First-principles data

Ne + Ir system (two neutral atoms in free space), lowest electronic state found by scalar-relativistic r2SCAN -> highest occupied orbital energy (1.2 Å apart) -3.59 eV, highest occupied orbital energy (1.3 Å apart) -4.16 eV, highest occupied orbital energy (1.4 Å apart) -4.62 eV, highest occupied orbital energy (1.5 Å apart) -4.82 eV, highest occupied orbital energy (1.6 Å apart) -5.03 eV, highest occupied orbital energy (1.8 Å apart) -4.98 eV
cyclo-CCH₂CH₂CHCHCHCH₂CH adsorbed on the Al/Ir-terminated IrAl(110) surface by rev-vdW-DF2 -> net Bader charge on the adsorbate -0.84 e, work function change on adsorption (one adsorbate per 1.02 nm²) -1.15 eV, highest harmonic wavenumber of the adsorbate 3022 cm-1
wurtzite Al₀.₇₅Sc₀.₂₅N doped with Hf (6.25% of cation sites), charge-compensated by cation vacancies (2.08% of cation sites), stress-free, one quasi-random Al32Sc12Hf3N48 cell by DFT (LDA) (remark: the same calculation in r2SCAN+rVV10 missed its lab check) -> optical permittivity perpendicular to c 5.38, optical permittivity along c 5.76
Al₇BN₈ (Cm), Zr_B, an ordered alloy, in the growth that favours it most, with chemical potentials relative to the elements of -1.84 eV for Zr and -0.68 eV for B by r2SCAN with HSE06 band edges (remark: the host itself is unstable; the chemical potentials are unsure; not converged with the cell's size; not checked against measurements) -> formation energy with Fermi level at valence band top (charge +1) -3.79 eV, formation energy with Fermi level at valence band top (charge 0) 0.46 eV, formation energy with Fermi level at valence band top (charge -1) 5.49 eV, formation energy with Fermi level in mid gap -1.24 eV